Calculated properties

Compound; System; Functional; Ground-state q_Bader(Ir) [e]; Final-state partial charge on Ir from Bader analysis, including the charge of the core hole [e]
Ir(111) (clean surface); "surface Ir atom (bonded to 9 Ir, and to N of the adsorbate; 0.1 Å above the adsorbate-free surface's top heavy atom; one of 3 alike) beside intact adsorbed NH, adsorption density 0.98 nm⁻²"; r2SCAN on r2SCAN+rVV10 geometries; 0.15; -0.01